r²SCAN run on aluminum nitride (AlN), Ti replacing Al (Ti(Al)), minimum-energy configuration at every charge state (remark: not checked against measurements) finished: relaxation volume (charge state -1, electron reservoir at the VBM) = 7.0 Å³, relaxation volume ΔV_rel of the -1 charge state, Fermi energy at the conduction band edge = 0.3 Å³, dE_f/dε_∥ ((001) biaxial strain, tension positive, charge state -1, EF = E_VBM) = -313 meV/%, formation energy strain slope, uniaxial tension ∥ [100], q = -1, EF − E_VBM = 0 = -112 meV/%